Crystal, System, Theory, Remark, Result
aqueous cleavage of the B-O bond of [B(OH)F2-OSiH3]⁻ (a cluster model of borosilicate glass) by HF, "3 more waters included explicitly, 1 mol dm⁻³ etchant, proceeds dissociatively", PBE0-D3(BJ)/SMD//B3LYP-D4, "this method missed its lab check; the change with temperature is unreliable; rough, as its top isn't a saddle", "log10 of the Eyring rate per bond in s⁻¹ (80 °C, 1 mol/L of etchant) 1.1"
amorphous In-Ga-Zn oxide (In:Ga:Zn = 3:1:1), "H atom (neighbours Zn at 1.66 Å (which has 4 O), In at 2.01 Å (5 O); nearest O at 2.66 and 2.69 Å) at an O vacancy holding one H (charge -1; as H on metal; the missing O was bonded to 2 In and 2 Zn; nearest metals Zn at 2.0 Å, In at 2.3 Å, In at 2.4 Å, Ga at 2.5 Å and Zn at 2.6 Å)", r²SCAN, "such values missed their lab check, which had only other elements; a learned potential made the glass; it may ionize in a larger cell; metals trap two of the electrons, and in HSE06 such forms are almost never as stable as charge +1", quadrupole coupling C_Q of ²H 0.045 MHz; field-gradient asymmetry η 0.56